Simulation summary

Task: estimate the scalar-relativistic ωB97M-V result for an isolated system of one neutral calcium atom and one neutral antimony atom (head-on approach along the lowest potential curve found, at the stated c.m. energy) (remark: not checked against measurements).
Answer: classical turning point at 1 eV 2.250 Å, classical turning point at 3 eV 2.057 Å, classical turning point at 10 eV 1.762 Å, classical turning point at 30 eV 1.463 Å, classical turning point at 100 eV 1.144 Å and classical turning point at 300 eV 0.856 Å

Q: What does LAK give for substitutional La at the Al site in an amorphous Al<sub>2</sub>O<sub>3</sub> stack between Mo(110) electrodes with 6.2 extra O/nm² (z = 2.4 Å from the electrode's outer plane, interface 1, 5 O coordination, 8.9×10¹³ cm⁻²) (remark: one site in one model)?
A: The electrons donated by the defect to the electrode (Bader) is 0.02 and the Bader partial charge of La is 2.01 e.